Simulation summary

lithium zinc gallium sulfide LiZn$_2$GaS$_4$ [I-42m] / HSE06 / magnetization M 0.00 μ_B/atom
ordered LaTe$_{0.25}$S$_{0.75}$ [P6$_3$/mmc] / r2SCAN / magnetization M 0.00 μ_B/atom